First-principles data

- Cu on Zr's site in amorphous ZrB2, mean over sites: PBEsol on r²SCAN geometries (remark: not checked against measurements; a learned potential made the glass; some hops end in hardly any well; sites were chosen for an easy hop of the host's atom) barrier to jump into a neighbouring Zr vacancy 0.71 eV
- Zr-site Cu in amorphous Zr$_{61}$Ni$_{39}$, mean over sites: PBEsol on r²SCAN geometries (remark: not checked against measurements; a learned potential made the glass; only 1 site gave a value; sites were chosen for an easy hop of the host's atom) barrier to jump into a neighbouring Zr vacancy 0.92 eV
- Zr-site Al in amorphous Ni$_{50}$Zr$_{50}$, mean over sites: PBEsol on r²SCAN geometries (remark: not checked against measurements; a learned potential made the glass; only 2 sites gave a value; sites were chosen for an easy hop of the host's atom) barrier to jump into a neighbouring Zr vacancy 0.32 eV